crystal & system & method & remark & 300 °C reverse rate constant per site at unit coverages, log10(k/s⁻¹) \\
\hline
decomposition of surface-bound CH$_2$CH$_2$I to surface-bound C$_2$H$_4$ and iodine adatom on Co(0001) & - & harmonic transition-state theory on RPBE//rev-vdW-DF2 & no saddle, as the path falls straight to the products; a reactant or product has no intact minimum & -4.2 \\
SiFI* ⟶ SiI* + F* at the Ni-terminated (100) facet of δ-phase Ni$_2$Si (lattice constants b < a < c) & - & harmonic transition-state theory on rev-vdW-DF2 & this method missed its lab check on barriers; a bond is so stretched that an adsorbate may be little more than its pieces & 8.1 \\
reaction Ru(dmbd)(CO)2* → Ru(dmbd)(CO)* + CO* on Ru(10-15) & dmbd: 2,3-dimethylbutadiene & harmonic transition-state theory on RPBE//rev-vdW-DF2 & the barrier may be far too high, as the path may not begin at the reactant's lowest pose; the path may not begin at the reactant's pose & 9.4 \\
reaction Ni(iPr-dad)2* + O* → Ni(CH3CH(CH3)NCHCHNC(CH3)CH3)(iPr-dad)* + OH* on Ni(111) & iPr-dad: 1,4-diisopropyl-1,4-diazabutadiene & harmonic transition-state theory on r2SCAN+rVV10//rev-vdW-DF2 & the same calculation in rev-vdW-DF2 missed its lab check on barriers; its magnetic state may differ from rev-vdW-DF2's & -1.5 \\
reaction Sc(cyclo[C(CH2)CHCHCHCH])* → Sc* + cyclo[C(CH2)CHCHCHCH]* on Al/Sc-terminated Al3Sc(111) precovered with 12.1 N per nm² & lateral cell area: 1.16 nm² & harmonic transition-state theory on RPBE//rev-vdW-DF2 & the surface itself rearranges; the layer rearranges into a higher form than its reference, and a lower one may exist; the layer rearranges into a lower form than its reference; the layer has a lower arrangement that the search missed; counts from the reactant's rearranged layer; the top may be too high, as its layer is in a higher form than the reactant's; may include a further rebuilding of the surface & -11.0 \\
reaction of adsorbed Al(C$_2$H$_5$)$_2$ with adsorbed TiCl$_4$ to give adsorbed Al(C$_2$H$_5$)$_2$Cl and adsorbed TiCl$_3$ on Al-terminated γ-TiAl(110) & - & harmonic transition-state theory on rev-vdW-DF2 & this method missed its lab check on barriers; the program warned about an electronic state; a reactant or product has no intact minimum & 10.2 \\
reaction Mo((CH3)3CN)2(C2H5)Cl* → Mo((CH3)3CN)2(C2H4)Cl* + H* on Mo(110) & - & harmonic transition-state theory on optB88-vdW//rev-vdW-DF2 & the same calculation in rev-vdW-DF2 missed its lab check on barriers & 2.7 \\
reaction NH* + O* → OH* + N* on Sc/Si-terminated ScSi(010) (axes c < a < b) & - & harmonic transition-state theory on RPBE//rev-vdW-DF2 & a lower minimum than the products' lies just after the saddle & 12.7 \\